Calculated properties

compound & system & theory & ambipolar mobility μ$_a$ [cm² V⁻¹ s⁻¹] \\
\hline
3C-GeC & carriers: both & PBEsol, with HSE06's band energies & 537 \\